Calculated properties

| formula | symmetry | case | method | result |
|---|---|---|---|---|
| ZrSn3S5BrTe2 | Cm | close pair | r2SCAN | density of electronic states g(E) within roughly 0.4 eV on either side of the Fermi level 0.245 states/eV per atom |
| Cu$_2$UAs$_2$ | P$\bar{3}$m1 | (11$\bar{2}$0) slab, d$_{slab}$ = 4.0 Å | HSE06 | E$_{vac}$ − E$_{VBM}$ 4.13 eV |
| Hf3PtCu2Zn3 | P-62m | - | PBEsol | softest optical mode frequency at q = 0 (negative if unstable) 91.25 cm⁻¹ |
| Co$_4$Rh | R$\bar{3}$m | (10$\bar{1}$1) slab, d$_{slab}$ = 4.4 Å | r2SCAN | magnetic moment per atom 1.73 μB/atom |
| Bi$_2$Ba$_4$S | I4/mmm | - | HSE06 | E$_{form}$ -1.38 eV/atom |
| Sn$_4$Cu$_2$Au | R$\bar{3}$m | - | HSEsol | computed band gap 0.00 eV |
| AlGa$_2$InP$_4$ | Amm2 | neutral Al$_\text{In}$ (site 1 of 2), 32-atom supercell, referenced to the pure elements | PBEsol | ΔE$_f$ -0.82 eV |
| Ti6Bi2P | - | (10-10) film, about 12 Å thick (on the ordered crystal's own axes), with Ta for the outermost Ti | r2SCAN | workfunction 4.07 eV |
| Sc$_5$YS$_6$ | C2/m | - | r2SCAN | unit-cell edge length a 6.452 Å; cell length b 11.17 Å; unit-cell parameter c 6.452 Å; mass density 3.835 g/cm³; average nearest-neighbor distance 2.600 Å; lattice parameter β (conventional cell) 109.5 ° |
| ZnMg$_5$ | Pmmm | Al$_\text{Zn}$, site fraction 1/12 | PBEsol | density of electronic states g(E) within roughly 0.4 eV on either side of the Fermi level 0.391 states/eV per atom |
| BaScAuS3 | P21/m | neutral S vacancy (next to 1 Au and 2 Sc), 48-atom cell, from the pure elements | PET-OMAD-S (machine-learned potential) | ΔE$_f$ 2.27 eV |
| Sn$_4$Cu$_4$AuPd$_3$ | I4mm | - | r2SCAN | formation energy referenced to the P4/nmm phases of PdCuSn and AuCuSn 5.060 meV/atom |